{"formula": "amorphous HfF4", "case": "ligand transfer F* + SiCl3(CH3) → Cl* + SiFCl2(CH3), which hands Cl to a top Hf atom (originally bonded to 6 F), 1.39 nm² cell", "xc": "rev-vdW-DF2//r2SCAN+rVV10", "remark": "r2SCAN+rVV10 missed its lab check on barriers; one site of one small amorphous model", "activation barrier relative to the adsorbed state [eV]": 0.58, "energy of the TS referenced to the separated reactants [eV]": 0.12, "E_a,rev (from the adsorbed products) [eV]": 0.74, "overall barrier including desorption (largest rise from any state to a later one) [eV]": 0.58}
{"formula": "BiSbTe₃", "sg": "P2/m, No. 10", "case": "interstitial ruthenium, atomically ordered alloy", "xc": "DD-RSH-CAM", "minimum Ru–Te interatomic distance in charge state +2 [angstrom]": 2.71, "minimum Ru–Te interatomic distance in charge state +1 [angstrom]": 2.72, "minimum Ru–Sb interatomic distance in charge state 0 [angstrom]": 2.62}
{"formula": "MoN", "sg": "Pnma", "case": "dissolved Pt, rich limits set by the pure elements or spontaneous vacancies, ignoring other compounds", "xc": "RPBE on r2SCAN geometries", "remark": "the same calculation in r2SCAN missed its lab check; the perfect host can distort, which makes this less sure; this route is in doubt", "equilibrium activation energy for diffusion by the Mo vacancy mechanism, relative to its most stable site (Mo-rich limit) [eV]": 2.55, "equilibrium activation energy Q for diffusion via Mo vacancies in the N-rich limit, measured from its lowest-energy site [eV]": 2.11}
{"formula": "AlH(CH₃)₂Cl* → Al(CH₃)₂Cl* + H* on the Al-terminated Al₃Ta(110) surface", "xc": "harmonic transition-state theory on RPBE//rev-vdW-DF2", "lg(k_fwd/s⁻¹) at 200 °C": 4.3, "lg(k_fwd/s⁻¹) at 300 °C": 5.6, "lg(k_fwd/s⁻¹) at 400 °C": 6.5, "log10 k_b (s⁻¹ per site, unit coverages) at 300 °C": 8.9}
{"formula": "HNMe2 adsorbed on fluorinated bixbyite Y2O3(111), with 9.3 F per nm²", "case": "coverage 0.52 per nm², intact", "xc": "r2SCAN+rVV10", "remark": "not checked against measurements; one of several forms of this termination", "adsorption energy E_ads (negative = exothermic) [eV]": -1.17}
{"formula": "bare Ru(0001)", "case": "band of the C-O stretch of O bonded to C and Ru (the higher in wavenumber of 2 such; one mode per cell) at the reacting site after the step W(CO)6 → W(CO)5* + CO*, 1.0 nm² cell", "xc": "PBEsol", "remark": "the product may have lower forms", "avg. bond length (stretching bonds) [angstrom]": 1.236}
{"formula": "CuAu-I ordered InGaAs₂", "sg": "P-4m2, No. 115", "case": "antisite indium on the arsenic sublattice, ordered phase of the alloy, minimum-energy defect configuration at each q", "xc": "HSE06", "remark": "the spin is unsure; not checked against measurements", "P_min (q = +1, E_F at VBM), lowest principal value of the elastic dipole tensor P_ij (P > 0 for expansion) [eV]": -1.2, "second-largest principal value of the elastic dipole tensor P_ij at q = +1 with the Fermi level at the valence band edge (positive sign for expansion) [eV]": 6.2, "largest elastic dipole eigenvalue at charge +1, Fermi energy at the valence-band maximum (positive if the lattice expands) [eV]": 14.3}
{"formula": "diamond cubic Si", "case": "complex formed by interstitial chromium and substitutional gold, charge +1, spin 1, about C3v symmetry, nucleus: Si with 4 Si at 2.35 to 2.36 Å, 8.21 Å from the atom with the most spin, mean of 3 alike", "xc": "r2SCAN on HSE06 geometries", "remark": "may be spin-contaminated", "atomic spin population (Voronoi partitioning) [electrons]": -0.029}
{"formula": "the reaction Sc(acac)3(g) + SiCl4(g) → ScSi(s) + 9/2 C2H2(g) + 6 CO(g) + 4 H2(g) + 4 HCl(g)", "case": "acac: acetylacetonate", "xc": "ωB97M(2) with measured sublimation enthalpies and rev-vdW-DF2's formation energy of the solid", "remark": "the same calculation in ωB97M-V missed its lab check", "Δ_rH(298 K) [eV]": 23.78}
{"formula": "CH₃C(CH)OH adsorbate on the Al/Ru-terminated RuAl(110) facet", "xc": "RPBE//rev-vdW-DF2", "remark": "the same calculation in rev-vdW-DF2 missed its lab check", "formation energy w.r.t. CH₄(g) + H₂O(g) + H₂(g) [eV]": 3.62}
{"formula": "otherwise clean GaAs(110) surface", "case": "reaction PHC(CH3)3* → PH* + H* + CH2C(CH3)2(g) (β-hydride elimination; the group's β H atom goes to a surface As atom that is three or more bonds from its site) at two bonded surface atoms (Ga-PHC(CH3)3 and As-H), 1.35 nm² simulation cell", "xc": "transition-state theory on rev-vdW-DF2//r2SCAN+rVV10", "remark": "not checked against measurements; a higher saddle may lie on the way; this method's largest rise lies between other states", "log10 k (k in s⁻¹) at 400 °C": -1.6, "log10 k (k in s⁻¹) at 550 °C": 1.2, "log10 k (k in s⁻¹) at 700 °C": 3.2}
{"formula": "reactant complex for gas-phase oxidative addition of Si₂H₆ to Ru(CH₂CHCH₂)₂ to give Ru(CH₂CHCH₂)₂(SiH₃)₂", "case": "S = 0", "xc": "r2SCAN-D4//ωB97X-D3(BJ)", "remark": "not checked against measurements", "H − H(separated reactants) at 298 K [kJ/mol]": -144.0}
{"formula": "the gas-phase reaction Hf(N(CH3)2)3Cp + HOSiH2OSiH2OH → Hf(OSiH2OSiH2OH)(N(CH3)2)2Cp + HN(CH3)2", "case": "second reactant: a molecular model of a pair of neighbouring silanols; surface modeled: silica", "xc": "ωB97X-D3(BJ)", "H-O Mayer bond order (longer reacting bond in the second reactant)": 0.93}
{"formula": "Ti3SiC2", "sg": "P63/mmc", "case": "Os migration by the interstitial mechanism", "xc": "optB86b-vdW on r2SCAN geometries", "remark": "not checked against measurements", "migration barrier within the (001) plane [eV]": 1.14, "upper bound on the 3D migration barrier [eV]": 8.72, "dissolution energy of Os at the rate-limiting saddle point (reference: bulk osmium) [eV]": 2.42}
{"formula": "amorphous Ga-Zn oxide (Ga:Zn = 1:2)", "case": "O atom (bonded to 4 Zn; 2.93 Å from the defect) at an O vacancy (charge +2; the missing O was bonded to 3 Zn; nearest metals Zn at 2.1 Å, Zn at 2.7 Å, Zn at 2.7 Å, Ga at 3.2 Å and Zn at 3.3 Å)", "xc": "HSE06 on r2SCAN geometries", "remark": "such values missed their lab check; a learned potential made the glass; includes a lasting rearrangement of the glass", "¹⁷O NMR quadrupolar coupling parameter C_Q [MHz]": 2.30}
{"formula": "a shorted capacitor of polar (Pca21) Hf0.5Zr0.5O2 (001) between O-ended RuO2(100) electrodes", "case": "8 cation planes thick, ordered alloy, rutile RuO2 strained to fit the film, abrupt single-domain model, polarization counted from cubic fluorite, with 1 O added for each outermost cation at its top interface, polarized away from the top interface", "xc": "r2SCAN+rVV10", "remark": "not checked against measurements; sensitive to spin", "electric displacement field at the center of the film [μC/cm²]": 28.7}
{"formula": "abstraction SnCl₂(g) + SiCl₃(g) → SnCl(g) + SiCl₄(g)", "xc": "transition-state theory with Eckart tunneling on r2SCAN-D4//ωB97X-D3(BJ)", "remark": "overstated, as the saddle lies below the reactants", "decadic logarithm of the reaction rate constant in cm³ per molecule per second at 100 °C in the high-pressure limit": -11.3, "decadic logarithm of the reaction rate constant in cm³ per molecule per second at 200 °C in the high-pressure limit": -12.1, "decadic logarithm of the reaction rate constant in cm³ per molecule per second at 300 °C in the high-pressure limit": -12.6, "decadic logarithm of the reaction rate constant in cm³ per molecule per second at 400 °C in the high-pressure limit": -13.0}
{"formula": "bond scission of adsorbed Al(CH₂CHCH₂)(CH₃) that gives Al(CH₃)* and CH₂CHCH₂* on the Al-terminated (100) surface of NiAl", "xc": "optB88-vdW//rev-vdW-DF2", "remark": "this method puts whole depositions too far uphill", "energy of reaction with all species adsorbed separately [eV]": -1.07}
{"formula": "noncrystalline SiO₂ surface with 4.1 OH per 100 Å²", "case": "etch step (*O)SiF3 + Cl2(g) → *OCl + SiClF3(g) (Cl2 breaking the last Si-O back bond; once the site has reacted with 1 HF), surface Si with pre-reaction bonds to F of 1.56, 1.57 and 1.58 Å and to O of 1.59 Å, of which the 1.59 Å one breaks, lateral cell area 1.45 nm²", "xc": "RPBE//r2SCAN+rVV10", "remark": "r2SCAN+rVV10 missed its lab check on barriers; a lower path may exist; one patch of a glass that a learned potential made; one site of one small amorphous model; the surface is metastable, as it has a lower form", "activation barrier relative to the adsorbed reactants [eV]": 3.76, "ΔE‡ measured from the separated reactants [eV]": 3.80, "reverse barrier height measured from the adsorbed product state [eV]": 2.35, "overall energy barrier (largest increase from any state to a subsequent one, including desorption) [eV]": 3.80}
{"formula": "hexagonal La₂O₃(0001) hydroxylated to 10.0 OH groups/nm²", "case": "S atom (in SH; bonded to H, and to 2 La of the surface; accepting an H bond from O) of the adsorbed product of the step OH* + H2S → SH* + H2O, surface concentration Γ = 0.83 nm⁻²", "xc": "r2SCAN ΔSCF on r2SCAN+rVV10 geometries", "remark": "not checked against measurements; one of several forms of this termination; the surface is metastable, as it has a lower form; the product may have lower forms", "S 2p3/2 CLS in the initial-state approximation, relative to S bonded to 2 H in an isolated H₂S molecule [eV]": -2.47}
{"formula": "amorphous InGaO_x (In/Ga = 3/1)", "case": "O atom (bonded to 3 In and 1 Ga; 3.68 Å from the defect) at interstitial H (charge +1; as a hydroxyl; nearest metals In at 2.5 Å, In at 2.7 Å, In at 2.9 Å, In at 3.2 Å and In at 3.3 Å)", "xc": "HSE06 on r2SCAN geometries", "remark": "such values missed their lab check; a learned potential made the glass", "¹⁷O NMR quadrupolar coupling parameter C_Q [MHz]": -1.91}
{"formula": "amorphous oxide with a metal composition of In:Ga:Zn = 5:1:6", "case": "O atom (bonded to 4 In; 3.01 Å from the defect) at interstitial H (charge -1; as a hydroxyl; nearest metals In at 2.6 Å, In at 2.6 Å, In at 2.6 Å, Ga at 2.7 Å and Zn at 2.9 Å)", "xc": "LAK on r2SCAN geometries", "remark": "such values missed their lab check; a learned potential made the glass; it may ionize in a larger cell; metals trap two of the electrons, and in HSE06 such forms are almost never as stable as charge +1; includes a lasting rearrangement of the glass", "¹⁷O NMR quadrupolar coupling parameter C_Q [MHz]": 2.76}
{"formula": "4H-SiC", "sg": "P6₃mc, No. 186", "case": "yttrium-on-silicon substitution, 4H, Si(k) site, neutral charge state, 1 unpaired electron, defect concentration 1 × 10²⁰ cm⁻³", "xc": "r2SCAN + T-matrix and Boltzmann transport", "remark": "this method missed its lab check; leaves out scattering by the defect's spin or reorientation; rough, as its electronic state depends on the k-points", "mean inverse phonon lifetime at 2 THz from defect-induced force-constant changes alone [ns⁻¹]": 1.1, "mean inverse phonon lifetime at 3 THz from defect-induced force-constant changes alone [ns⁻¹]": 9.5, "mean inverse phonon lifetime at 4 THz from defect-induced force-constant changes alone [ns⁻¹]": 140, "mean inverse phonon lifetime at 6 THz from defect-induced force-constant changes alone [ns⁻¹]": 220, "mean inverse phonon lifetime at 8 THz from defect-induced force-constant changes alone [ns⁻¹]": 120, "mean inverse phonon lifetime at 12 THz from defect-induced force-constant changes alone [ns⁻¹]": 82}
{"formula": "C on O's site with added H near the interface of amorphous Al2O3 on β-Ga2O3(-201)", "case": "0.8 Å into β-Ga₂O₃ from interface 1", "xc": "HSE06", "remark": "one site in one model; the defect moves or rebonds away from this site; the passivant doesn't stay bonded at the defect; an unsure charge correction; not checked against measurements", "binding energy (positive if bound) relative to interstitial H 4.3 Å into the β-Ga2O3 (Fermi level at the VBM of β-Ga2O3) [eV]": -0.16, "binding energy (positive if bound) relative to interstitial H 4.3 Å into the β-Ga2O3 (Fermi level at mid-gap of β-Ga2O3) [eV]": -0.16}
{"formula": "reaction Ir(cyclo[CCHCHCHCH])* → Ir* + cyclo[CCHCHCHCH]* on Si-terminated IrSi(011) (axes b < a < c) precovered with 15.3 Si per nm²", "case": "periodic surface cell of 1.57 square nanometres", "xc": "harmonic transition-state theory on r2SCAN+rVV10//rev-vdW-DF2", "remark": "the same calculation in rev-vdW-DF2 missed its lab check on clean surfaces' barriers; the surface itself rearranges; an adsorbed state may be short-lived; the saddle has no imaginary mode on a rigid slab; the layer is metastable", "log10 k_b (s⁻¹ per site, unit coverages) at 300 °C": -0.6}
{"formula": "amorphous oxide with a metal composition of In:Ga:Zn = 1:2:1", "case": "O atom (bonded to 3 In at 2.08 to 2.15 Å), melt-quench model no. 6, without defects", "xc": "LAK on r2SCAN geometries", "remark": "such values missed their lab check; a learned potential made the glass", "¹⁷O NMR quadrupolar coupling parameter C_Q [MHz]": 4.15}
{"formula": "splitting of adsorbed MoO₂Br₂ into adsorbed MoOBr₂ and one O adatom on the Si-terminated (112) face of tetragonal MoSi₂ precovered with oxygen at an areal density of 12.1 atoms/nm²", "case": "periodic surface cell of 1.24 square nanometres", "xc": "harmonic transition-state theory on rev-vdW-DF2", "remark": "this method missed its lab check on clean surfaces' barriers; the surface itself rearranges; the layer rearranges into a higher form than its reference, and a lower one may exist; it may split as it lands; the layer has a lower arrangement that the search missed; may include a further rebuilding of the surface; only an estimate, as no saddle converged; may be too fast, as any rise to the separated fragments isn't counted", "lg(k_fwd/s⁻¹) at 200 °C": 2.9, "lg(k_fwd/s⁻¹) at 300 °C": 4.5, "lg(k_fwd/s⁻¹) at 400 °C": 5.6}
{"formula": "one N2 molecule on free-standing pristine monolayer InSe", "xc": "rev-vdW-DF2 on r2SCAN+rVV10 geometries", "remark": "r2SCAN+rVV10 missed its lab check on the few such cases measured", "energy of physisorption (negative if energetically favourable) [eV]": -0.078, "energy at the minimum within the aperture relative to the separated gas and sheet [eV]": 2.25}
{"formula": "m-HfO₂", "case": "complex formed by a vacant oxygen site and a sulfur-on-oxygen substitution, charge -1, spin 1/2, on the O site with 3 Hf at a mean 2.08 Å and the O site with 3 Hf at a mean 2.08 Å, about C1 symmetry, nucleus: Hf with 7 O at 2.05 to 2.24 Å, 3.49 Å from the atom with the most spin", "xc": "HSE06", "remark": "hardly checked against measurements for such a metal; this charge is never the stable one; the orbital term is left out, and may be large; the isotropic part lacks core polarization", "¹⁷⁷Hf isotropic hyperfine parameter a_iso [MHz]": 12.3, "dipolar ¹⁷⁷Hf hyperfine coupling constant T (A∥ = a_iso + 2T) [MHz]": -0.35}
{"formula": "amorphous oxide with a metal composition of In:Ga:Zn = 10:1:1", "case": "O atom (bonded to 3 In and 1 Zn at 2.02 to 2.16 Å), melt-quench model no. 6, without defects", "xc": "r2SCAN with semicore states", "remark": "such values missed their lab check; a learned potential made the glass; the sign means little, as η is near 1", "¹⁷O NMR quadrupolar coupling parameter C_Q [MHz]": -1.18}
{"formula": "the reaction Mo(CH2CHCH2)Cp(CO)2* → MoCp(CO)2* + CH2CHCH2* on Mo(321) precovered with 10.8 H per nm²", "case": "1.67 nm² cell", "xc": "harmonic transition-state theory on r2SCAN+rVV10//rev-vdW-DF2", "remark": "the same calculation in rev-vdW-DF2 missed its lab check on clean surfaces' barriers; may be too fast, as any rise to the separated fragments isn't counted", "log10 of the reactive uptake coefficient at 300 °C, excluding site blocking by the layer": 0.0}
{"formula": "2H-AlN", "case": "tungsten-on-aluminum substitution, net charge 0, electron spin 3/2, roughly Cs local symmetry", "xc": "r2SCAN on HSE06 geometries", "remark": "the ground state is unsure", "total spin population on the Al atoms [electrons]": 0.38, "total spin population on the N atoms [electrons]": 0.71, "total spin population on the W atoms [electrons]": 1.91}